First-principles data

According to MACE-MPA-0 (machine-learned potential), Ba2VO4 (space group I4/mmm) ((100) biaxial strain, ε∥ = +3%, ε⊥ = 0) has an elastic strain energy of 16.22 meV/atom and an average in-plane stress (tensile positive) of 4.934 GPa.
At the PBEsol level, InGe2Te3 (space group P-3m1) shows an elastic modulus C33 of 76.02 GPa, an elastic modulus C44 of 37.35 GPa, a polarization-averaged intraband plasma energy of 4.352 eV, an intraband plasma energy for polarisation parallel to the basal plane of 4.197 eV, a Drude ħω_p (c-axis component) of 4.647 eV and a direction-averaged ρλ of 20.25 10⁻¹⁶ Ω m².
According to r2SCAN, SnGe3 (space group Cmcm) (remark: without LO-TO splitting) has a maximum zone-center phonon frequency (no LO-TO splitting) of 272 cm-1.
According to BEEF-vdW, Bi4SSeTe4 (space group Pm) has a directionally averaged hole effective mass (harmonic mean) of 0.515 mₑ.
At the r2SCAN level, Nb2IrCu (space group P4/mmm) (same cell size and shape as Nb2IrPd) (remark: doubtful) shows an electrical resistivity at 300 K of 32.6 micro-ohm cm.
At the HSE06 level, AgPtCu4 (space group F-43m) shows a DOS near EF (about ±0.2 eV) of 0.297 states/eV per atom.
At the DD-RSH-CAM level, Al2BP3 (space group I-4m2) (+2.25% [110]/[001] shear strain) shows a calculated lowest direct bandgap of 1.891 eV.
According to HSE06, CuAlSTe (space group Cc) ((001) biaxial strain, ε = +1%) has a calculated energy gap of 2.45 eV.
According to PET-OMat-S (machine-learned potential), NiP2O6 (nickel metaphosphate) (space group C2/m) (remark: without LO-TO splitting) has a maximum zone-center phonon frequency (no LO-TO splitting) of 1217 cm-1.
At the r2SCAN level, ZnTaNO2 (space group I4/mcm) shows an electron band mass of 0.17 mₑ.
At the PBEsol level, VHfTaC3 (space group P-3m1) shows a heat of formation of -0.71 eV/atom.
At the optB86b-vdW+SOC level, La2TeH4 (space group R-3m) shows a directionally averaged hole effective mass (harmonic mean) of 0.858 mₑ.